First-principles data

W2S3Te in P3m1, neutral sulfur-on-tungsten antisite (SW) (next to 3 S and 3 Te), 24-atom cell, from the pure elements by LDA (remark: doubtful: it includes the strain energy of another functional's geometry) → energy of formation 3.8 eV
Sc2AlN3 in Immm, neutral missing nitrogen atom (VN) (site 2 of 2), 30-atom cell, from the pure elements by PBE → energy of formation 3.1 eV